DFT results

Calculations on the first transition state in the aqueous cleavage of the Hf-O bond of Hf(OSiH3)2(OH)-OSiH3 (a cluster model of a silicate of Hf) by H2O2 (keeping its O-O bond) (3 further explicit waters, etchant at 1 mol/L, a path on which the metal first binds the new group; at this point: Hf-O forms and H transfer) with ωB97M-V/SMD//B3LYP-D4 yield a Hf-O Wiberg bond order (bond to the leaving group) of 0.64, an intrinsic atomic orbital charge on the central Hf of 1.70 e, an intrinsic atomic orbital charge on the leaving O of -0.97 e and a Hf-O Wiberg bond order (forming bond) of 0.28.